First-principles data

DFT (r2SCAN) run on ruthenium at the symmetric [-111] tilt boundary Σ7 (321) of fcc copper, taking the place of copper atoms, 4.18 solute atoms per square nanometre finished: closest Ru-Cu approach = 2.52 Å, Bader charge of the Ru solute = -0.10 e, GB expansion along the plane normal, referenced to the clean GB = 0.00 Å